DFT results

The reaction HfCp(NMe2)3 → C11H22HfN3* + H* (by C-H scission; HfCp(NMe2)3 = (cyclopentadienyl)tris(dimethylamido)hafnium) at a full inhibitor layer of benzotriazole (bound by benzotriazole → C6H5N3*; 1.9 per nm²), less one molecule per cell, on clean Ru(0001) (supercell area of 1.57 nm²) was studied in r²SCAN+rVV10 (remark: not checked against measurements), where its reaction energy (from the separated reactants to the adsorbed products) equals -2.25 eV.